## SrHgAsI (R-3m)
r²SCAN+D3(BJ) results
remark: without LO-TO splitting
ω_max(Γ): 170 cm^-1

## Y4AgAl3 (I4/mmm)
hybrid DFT (HSE06) results
formation energy per atom: -0.46 eV per atom

## cubic TlInPd2F6 (Fm-3m, #225)
DFT-LDA results
bulk modulus K: 104 GPa

## monoclinic IrIn2 (C2/m, #12)
DFT (PBEsol) results
remark: without LO-TO splitting
ω_max(Γ): 189 cm^-1

## tetragonal TaMo3 (P4/mmm, #123)
TM results
mean atomic volume: 16.1 Å³/atom

## orthorhombic Ba3Cu2O5 (Immm, #71)
r²SCAN+rVV10 results
mean atomic volume: 16.0 Å³/atom

## cubic Ag (Fm-3m, #225)
AM05 results
electronic density of states near the Fermi level (within about 0.4 eV): 0.257 states/eV per atom
polarization-averaged intraband plasma energy: 9.294 eV
directionally averaged resistivity–mean free path product: 8.391 10⁻¹⁶ Ω m²
experimental value: plasma energy 9.12 eV (Drude model)

## orthorhombic ordered NaTa0.5Nb0.5O3 (Imm2, #44)
DFT (PBEsol) results
CBM effective mass: 0.44 m₀

## rhombohedral SbScO3 (R3m, #160)
DFT (PBEsol) results
D_calc: 4.914 g/cm3
⟨d_NN⟩: 2.018 Å
lattice parameter a: 5.821 Å
c lattice constant: 7.417 Å
average nearest-neighbor distance at the 6-coordinate Sc site: 2.124 Å

## rhombohedral ordered In0.2Al0.8Sb0.8As0.2 (R3m, #160)
DFT (r2SCAN) results
formation energy per atom: -0.29 eV per atom

## tetragonal TlHBr2 (I4/mcm, #140)
DFT (PBEsol) results
direction-averaged hole mass m_h (harmonic mean): 0.514 m₀
G_Hill: 7.13 GPa
VRH-averaged elastic modulus E: 18.89 GPa
stiffness matrix element C11: 30.96 GPa
stiffness matrix element C12: 18.79 GPa
stiffness matrix element C13: 13.64 GPa

## orthorhombic TiRu2NiAl2 (Cmmm, #65)
PET-OMat-S (machine-learned potential) results
remark: without LO-TO splitting
ω_max(Γ): 348 cm^-1

## cubic ScPdAg4 (F-43m, #216)
hybrid DFT (HSE06) results
electronic density of states near the Fermi level (within about 0.2 eV): 0.627 states/eV per atom
stiffness matrix element C11: 129.6 GPa
stiffness matrix element C12: 82.54 GPa
stiffness matrix element C44: -3.39 GPa

## zircon LuVO4, -1.2% uniaxial strain along [001]
DFT (r2SCAN) results
elastic strain energy: 1.619 meV atom⁻¹
applied uniaxial stress (σ > 0 for tension): -3.427 GPa

## hexagonal Ti4CdC2P (P-6m2, #187)
DFT (PBEsol) results
formation energy per atom: -0.85 eV per atom

## triclinic NbTe2IBr (P-1, #2)
r²SCAN+D3(BJ) results
minimum optical phonon frequency ω_min at the Γ point (imaginary modes negative): 51.18 cm^-1